Simulation summary

When an O atom (bonded to 2 In and 1 Ga; to 2 In, 1 Ga and 1 Zn without the defect; 2.57 Å from the defect) at an O vacancy (charge 0; the missing O was bonded to 2 In, 1 Ga and 1 Zn; nearest metals Ga at 1.6 Å, Zn at 1.7 Å, In at 2.5 Å, In at 3.2 Å and Ga at 3.8 Å) in low-density amorphous InGaZnO<sub>4</sub> (5.24 g/cm³) is calculated with DFT (r2SCAN) (remark: such values missed their lab check; a learned potential made the glass), the ¹⁷O NMR quadrupolar coupling parameter C_Q is 3.92 MHz and the η<sub>Q</sub> is 0.15.